crystal & case & method & expectation value of S² (1.2 Å apart) & expectation value of S² (1.3 Å apart) & expectation value of S² (1.4 Å apart) & expectation value of S² (1.5 Å apart) & expectation value of S² (1.6 Å apart) & expectation value of S² (1.8 Å apart) \\
\hline
isolated Ni⁰–Cu⁰ atom pair & most stable electronic state found within the spin-unrestricted approach & scalar-relativistic r2SCAN & 0.76 & 0.76 & 0.76 & 0.75 & 0.76 & 0.76 \\